single Sn adatom on clean NiSi(010) (Pnma setting with b as the shortest axis) | transition-state theory on r2SCAN+rVV10 (remark: this method missed its lab check on barriers; probably depends on the cell's size; the thin slab distorts; the surface is metastable, as it has a lower form) | rate per path of hopping in the easiest direction (25 °C): 1.4 s⁻¹ | rate per path of hopping in the easiest direction (100 °C): 410 s⁻¹ | rate per path of hopping in the easiest direction (250 °C): 260000 s⁻¹ | rate per path of hopping in the easiest direction (400 °C): 9.4e+06 s⁻¹
amorphous indium gallium zinc oxide with an atomic ratio of In:Ga:Zn = 1:3:2, O atom (neighbours Ga at 1.84 Å (which has 4 O), Zn at 1.90 Å (4 O), Zn at 1.91 Å (4 O); 3.25 Å from the defect) at an O vacancy (charge 0; the missing O was bonded to 2 In and 1 Ga; nearest metals In at 1.3 Å, In at 1.8 Å, Ga at 2.9 Å, Zn at 3.3 Å and Zn at 3.5 Å), 1 eV broadening, energy scale calibrated to ZnO's measured peak | r2SCAN with half a core hole (remark: such values missed their lab check; a learned potential made the glass) | onset of the O K-edge absorption (where the cross-section reaches 0.25 Mb): 532.64 eV | centroid of the O K-edge absorption (over 528 to 548 eV): 539.15 eV | peak energy of the O K-edge absorption (1st of 3 peaks): 535.9 eV | peak energy of the O K-edge absorption (2nd of 3 peaks): 537.8 eV | peak energy of the O K-edge absorption (3rd of 3 peaks): 543.3 eV